DFT results

LAK on r2SCAN geometries predicts that the O atom (of those within 4 Å) whose 1s level changes most at an O vacancy (charge +2) in amorphous In-Ga-Zn-O (In:Ga:Zn = 1:4:1) (remark: such values missed their lab check; a learned potential made the glass; most sites include a lasting rearrangement of the glass) has an average magnitude of C_Q = e²qQ/h for ¹⁷O across 34 sites of 4.52 MHz, a ¹⁷O NMR quadrupolar coupling magnitude abs(C_Q), lowest of 34 sites of 2.03 MHz, a maximum magnitude of the ¹⁷O quadrupolar coupling constant C_Q over 34 sites of 7.10 MHz, a variability (1 SD) in the magnitude of the ¹⁷O QCC (C_Q) across 34 sites of 1.24 MHz, a mean absolute nuclear quadrupole coupling constant C_Q of oxygen-17 across the 4 sites bonded to 2 gallium and 1 zinc neighbours of 5.19 MHz and a size of the quadrupole coupling C_Q of ¹⁷O, mean over the 11 sites where it's bonded to 3 Ga of 5.17 MHz.
DFT-PBEsol gives the band of the rock of CH3 bonded to Si (the highest in wavenumber of 3 such; 3 modes per cell) at the reacting site after the step O-H* + SiMe3(NMe2) → O-SiMe3* + HNMe2 on α-quartz SiO2(0001), geminal silanol density 9.7 nm⁻² (simulation cell of 1.4 nm²) (remark: such values missed their lab check in r2SCAN+rVV10; the product may have lower forms) an intensity-weighted ⟨ν̃_harm⟩ of 845 1/cm.
r2SCAN+rVV10 on rev-vdW-DF2 geometries predicts that an ordered monolayer of the carboxylic acid C13H23F3O2 (R-COOH → RCOO* + ½ H2, R = 12,12,12-trifluorododecyl) on pristine Al(111) (surface density 4.15 molecules per nm², 2 in each cell) (remark: this kind of calculation missed its lab check; such changes were mostly too negative; a thicker slab binds a little more weakly) has a ΔΦ of -0.40 eV.
r2SCAN with HSE06 band edges gives interstitial Mn in InAl7N8 (Cm) (an ordered alloy) (remark: a lower state may be missing; an unsure finite-size correction) a ZPL (e⁻ capture at q = +3) of 3.84 eV, a Franck–Condon shift for electron capture at charge +3 of 0.90 eV, a mean phonon energy E_ph for capture of an electron by the +3 charge state of 70 meV, a lower bound on the HR factor for electron capture at charge +3 of 12.8, a classical barrier for nonradiative electron capture in the +3 charge state of 2.42 eV and a full width at half maximum of the emission band at 300 K for electron capture at charge +3 of 0.63 eV.